DFT results

At the r2SCAN meta-GGA level, In₃Sr₄ (C2/c) shows a bulk modulus of 25 GPa.
According to HSE06 hybrid DFT, Y3InO6 (R-3) has a net moment of 0.00 μB/atom.
According to r2SCAN, harmonic, LiEr4Ge4 (Pnma) has a root-mean-square displacement of Ge along one axis at 298 K by r2SCAN of 0.0837 Å.
At the r2SCAN+rVV10 with independent particles and HSE06's gap, where absorption reaches 1 per μm level, chalcopyrite ZnSnP2 (I-42d) (gap: HSE06, wavelength: 589, thickness: 500) shows a photon energy at which absorption reaches 1 per μm of 1.78 eV.
At the r2SCAN meta-GGA level, Al₆Ag₆Na (Immm) shows an energy of formation of -0.04 eV/atom.
According to HSE06 hybrid DFT, K3SiF7 (P4/mbm) has a calculated band gap of 8.58 eV.
At the r2SCAN+rVV10 level, BiBa₆P₃ (Pmn2₁) shows a net moment of 0.00 μB/atom.
According to r2SCAN meta-GGA, Zr4NiGe (I422) has a density of 7.13 g/cm³, an energy above competing phases of 46 meV/atom, a cohesive energy of 5.72 eV/atom and a states at Fermi level of 1.03 per eV per atom.